DFT results

Crystal & Space group & System & Method & Surface energy [J/m2] \\
\hline
ordered Mg$_{0.5}$Cd$_{0.5}$S(010) & Cm, #8 & 8.1 Å thick & r²SCAN & 0.56 \\